DFT results

titanium tungsten silicide TiWSi₄ (space group F222), Hf substitutional on Ti, 1-in-6 replacement
functional: AM05
remark: doubtful: it includes the strain energy of another functional's geometry
substitution energy E_sub: 0.54 eV

Pd₂SiGe(001) slab (space group P2₁), thickness t = 21.4 Å
functional: r2SCAN meta-GGA
remark: doubtful: it includes the strain energy of another functional's geometry
specific surface energy: 0.83 J/m²

VBiS₂Se₂ (space group Pm), free-standing 2D crystal, 1L
functional: PBE+D3(BJ)
enthalpy of formation: -0.36 eV atom⁻¹

Pt (space group Fm-3m), (001) surface, 3.9 Å film
functional: DFT (PBE)
remark: doubtful: it includes the strain energy of another functional's geometry
specific surface energy: 1.95 J/m²
expt.: Pt (Fm-3m): mean surface energy 2.28 J/m² (at the melting point)